Simulation summary

ωB97X-D3(BJ) gives the gas-phase protolysis Al(N(CH3)2)3 + PH3 → Al(N(CH3)2)2(PH2) + HN(CH3)2 a reacting Al-N bond length in reactant 1 of 1.78 Å, an Al-N Mayer BO (reacting bond, reactant 1) of 1.11, a Hirshfeld partial charge on the Al atom of the first reactant of 0.58 e, a H–P interatomic distance for the bond undergoing reaction in the second reactant of 1.42 Å and a Mayer bond order (MBO) of the reactive H–P bond in the second reactant of 0.98. B3LYP-D4/C-PCM predicts that the first transition state in the aqueous cleavage of the Al-N bond of AlF2(H2O)-NHAl(OH)2(H2O) (a cluster model of AlN) by HF with H3O⁺ (3 further explicit waters, etchant at 1 mol/L, its parts already together, a path on which the metal first binds the new group; at this point: Al-F forms and H transfer) has an interatomic distance r(Al-N) for the bond to the departing group of 1.897 Å, an absolute value of the imaginary frequency of 119 cm-1, an Al···F distance for the bond being formed of 2.586 Å and an entering group–reaction centre–leaving group angle of 77 °. ωB97X-D3(BJ) predicts that the transition state of the gas-phase ligand exchange Co(Me-amd)2 + Al(CH3)3 → Co(Me-amd)(CH3) + Al(Me-amd)(CH3)2 (quartet path, step 1 of 2; Me-amd: N,N'-dimethylacetamidinate) has an Al–N distance (bond formed in the reaction) of 1.98 Å and a Mayer bond order for the aluminum–nitrogen bond established in the course of the reaction of 0.53. ωB97X-D3(BJ) gives the reactant complex of the gas-phase ligand exchange Sc(Me-amd)Cp2 + AlH3 → ScHCp2 + AlH2(Me-amd) (singlet; Me-amd: N,N'-dimethylacetamidinate) an Al–N distance (bond formed in the reaction) of 2.04 Å and a Mayer bond order for the aluminum–nitrogen bond established in the course of the reaction of 0.49. ωB97X-D3(BJ) gives the product complex of the gas-phase ligand exchange Sn(N(CH3)2)4 + AlCl3 → Sn(N(CH3)2)3Cl + Al(N(CH3)2)Cl2 (2S+1 = 1) an Al–N distance (bond formed in the reaction) of 1.89 Å and a Mayer bond order for the aluminum–nitrogen bond established in the course of the reaction of 0.80.